Within DFT (r2SCAN), the (1 1 0) surface of cubic copper gallium germanide CuGaGe (F-43m) (10.2 Å film) is found to have an electronic DOS in a window of about ±0.2 eV centered on the Fermi energy of 0.394 states/eV per atom.